Au$_6$NiBi [#123] by r2SCAN => theoretical E$_g$ 0.0 eV
Rb3SbBr6 [Fm-3m], at 6 GPa by HSE06@PBE => theoretical E$_g$ 3.4 eV